Computed values

* InAlBSb3 (Cm): r2SCAN+D3(BJ)-ATM (remark: doubtful: it includes the strain energy of another functional's geometry) E_f 0.09 eV atom⁻¹
* trigonal Ti4W5 (P-3m1): HSE06 E_f 0.09 eV atom⁻¹
* orthorhombic Sc2SnN (Immm): PET-OMAD-S (machine-learned potential) (remark: doubtful: it relaxed to a cell whose proportions differ from the given one's by over 8%) E_f -0.81 eV atom⁻¹
* triclinic CsSnTeS2 (P1): optB88-vdW E_f -0.72 eV atom⁻¹